Calculated properties

[harmonic transition-state theory on rev-vdW-DF2] Mo(C6H6)2* → Mo(C6H6)* + C6H6* on CO-precovered Mo(321) (6.6 CO/nm²), 1.67 nm² cell (remark: this method missed its lab check on clean surfaces' barriers; the saddle has no imaginary mode on a rigid slab; a lower path may have been missed; may be too fast, as any rise to the separated fragments isn't counted): log10 of the unblocked reaction probability per gas-surface encounter at 300 °C (no blocking by the layer) = 0.0
[DD-PBE0 on HSE06 geometries] cubic diamond (C), substitutional Mn, charge +1, spin 1, about C3v symmetry, nucleus: C with 3 C at 1.51 Å and 1 Mn at 1.77 Å, 1.77 Å from the atom with the most spin, mean of 4 alike: ¹³C isotropic hyperfine parameter a_iso = -19.1 MHz, ¹³C anisotropic hyperfine parameter b (A∥ = a + 2b) = -1.76 MHz, ∫(ρ↑ − ρ↓) dV over the atom's Voronoi cell = -0.059 electrons
[r2SCAN meta-GGA] GaAs [F-43m], perfect screw dislocation, Burgers vector 1/2⟨110⟩, line along ⟨110⟩, core structure: glide set, reconstructed with a double period, dipole array with cores 20 Å apart (remark: not checked against measurements): minimum Ga-As bond length in the core = 2.39 angstrom, longest Ga–As bond length in the core = 2.62 angstrom, length of the As-As bond in the dislocation core = 2.59 angstrom, length of the Ga-Ga bond in the dislocation core = 2.61 angstrom
[r²SCAN with HSE06 band edges] ordered Ga0.25Al0.75P [No. 215], point defect W_Al, an ordered alloy (remark: a charge may not be stable): maximum stable charge state, q_max = 2 e
[PBEsol on HSE06 geometries] wurtzite GaN [P63mc], Fe on Ga's site next to Mg on Ga's site, charge -1, spin 5/2, about Cs symmetry, nucleus: Ga with 4 N at 1.94 to 1.95 Å, 3.19 Å from the atom with the most spin, mean of 2 alike (remark: the isotropic part lacks core polarization): isotropic hf interaction constant a of ⁶⁹Ga = 10.4 MHz, ⁶⁹Ga anisotropic hyperfine parameter b (A∥ = a + 2b) = 1.11 MHz
[PBEsol on r²SCAN geometries] Ta_i in amorphous Al2O3, mean over cells' lowest sites (remark: not checked against measurements; a learned potential made the glass): (4+/3+) level relative to the valence band maximum = 1.64 eV, (3+/2+) level relative to the valence band maximum = 2.23 eV
[optB88-vdW//rev-vdW-DF2] decomposition of surface-bound HCOOH to surface-bound COOH and H on Ir(211) with 12.8 coadsorbed F atoms per nm², 1.09 nm² cell (remark: the same calculation in rev-vdW-DF2 missed its lab check on clean surfaces' barriers; the layer rearranges into a higher form than its reference, and a lower one may exist; any barrier to entering the layer is left out): transition-state energy relative to the gas-phase reactant = 0.32 eV
[r²SCAN on HSE06 geometries] diamond cubic silicon [No. 227], Ga_Si–Ni_i center, charge 0, spin 1/2, about Cs symmetry, nucleus: Si with 1 Ni at 2.31 Å and 4 Si at 2.35 to 2.46 Å, 2.31 Å from the atom with the most spin: ∫(ρ↑ − ρ↓) dV over the atom's Voronoi cell = 0.067 electrons
[HSE06 on r²SCAN geometries] InGaZnO4 (amorphous), O atom (bonded to 1 Ga and 2 Zn; 2.70 Å from the defect) at interstitial H (charge +1; as a hydroxyl; nearest metals Ga at 2.6 Å, In at 2.7 Å, In at 2.7 Å, Ga at 3.0 Å and Zn at 3.4 Å) (remark: such values missed their lab check; a learned potential made the glass; includes a lasting rearrangement of the glass): ¹⁷O quadrupolar coupling constant C_Q = 6.39 MHz
[PBE0-D3(BJ)//ωB97X-D3(BJ)] gas-phase dissociation CoFCl(tmeda) → CoFCl + tmeda, tmeda: tetramethylethylenediamine (remark: not checked against measurements): bond dissociation energy (BDE) at 0 K = 2.24 eV
[PBEsol on HSE06 geometries] alpha-aluminium oxide, C_Al–Cl_O center, charge +1, spin 1/2, about C1 symmetry, nucleus: Al with 6 O at 1.81 to 2.04 Å, 3.03 Å from the atom with the most spin (remark: the isotropic part lacks core polarization): isotropic ²⁷Al HFCC = 24.5 MHz, ²⁷Al anisotropic hyperfine constant b (A∥ = a + 2b) = 1.89 MHz
[r²SCAN molecular dynamics] fluorinated monoclinic HfO2(001), with 7.6 bridging F per nm², then modified (added HF: 0.9 per nm²), recoil ejection of OH from the surface, kick along the outward normal to the group OH as a whole, which has 2 O-Hf bonds to the surface and whose O lies 0.96 Å below the highest atom, 1.06 nm² cell at 0 K, one trajectory after a recoil of 7.634 eV: maximum pull-back force F_max(OH) = 4.73 eV/Å, vertical displacement of OH at maximum force = 0.71 angstrom, emission angle θ with respect to the surface normal as the OH comes clear = 17 °, lateral center-of-mass kinetic energy of OH upon detachment from the surface = 0.06 eV, kinetic energy of OH in its center-of-mass frame as it clears the surface = 0.11 eV, slab kinetic energy as OH clears the surface = 0.34 eV
[harmonic transition-state theory on r²SCAN+rVV10//rev-vdW-DF2] reaction Zr(CH3CH(CH2)CH3)I3* → Zr(CH3C(CH2)CH3)I3* + H* on Al-terminated D023-ZrAl3(110) (remark: the same calculation in rev-vdW-DF2 missed its lab check on barriers; the barrier may be too low, as DFT didn't follow the whole path): log10(k_1/s⁻¹), forward step, T = 200 °C = 8.5, log10(k_1/s⁻¹), forward step, T = 300 °C = 9.3, log10(k_1/s⁻¹), forward step, T = 400 °C = 9.8, log10 k_b (s⁻¹ per site, unit coverages) at 300 °C = 8.8
[RPBE on r²SCAN geometries] trinickel silicide (Ni3Si) [No. 221], Na in solid solution, rich limits set by the pure elements or spontaneous vacancies, ignoring other compounds (remark: not checked against measurements): equilibrium activation energy for diffusion by the interstitial mechanism, relative to its most stable site (Ni-rich limit) = 4.96 eV, equilibrium activation energy for diffusion by the interstitial mechanism, relative to its most stable site (Si-rich limit) = 4.74 eV
[binary-encounter-Bethe (BEB) theory on G0W0 levels//ωB97X-D3(BJ)] gaseous SiCl2(OSiMe3), name: dichloro(trimethylsiloxo)silicon (remark: not checked against measurements): Maxwellian-averaged ionization rate coefficient at an electron temperature of 2 eV = 4.5e-16 m³/s, Maxwellian-averaged ionization rate coefficient at an electron temperature of 3 eV = 4.2e-15 m³/s, Maxwellian-averaged ionization rate coefficient at an electron temperature of 5 eV = 3e-14 m³/s, Maxwellian-averaged ionization rate coefficient at an electron temperature of 10 eV = 1.6e-13 m³/s
[LAK on r²SCAN geometries] a-InGaO (In:Ga = 2:1), O atom (bonded to 2 In and 1 Ga; 3.21 Å from the defect) at an O vacancy holding one H (charge -1; as H on metal; the missing O was bonded to 1 In and 2 Ga; nearest metals Ga at 1.7 Å, Ga at 1.9 Å, In at 1.9 Å, In at 3.2 Å and In at 3.3 Å) (remark: such values missed their lab check; a learned potential made the glass; it may ionize in a larger cell; metals trap two of the electrons, and in HSE06 such forms are almost never as stable as charge +1): ¹⁷O quadrupolar coupling constant C_Q = 4.45 MHz